Calculated properties

| Compound | System | Theory | Remark | Bader charge on N for defect charge state q = +1 [e] |
|---|---|---|---|---|
| zincblende aluminum monophosphide | nitrogen interstitial defect | DFT (r2SCAN) | this charge state isn't settled | -2.26 |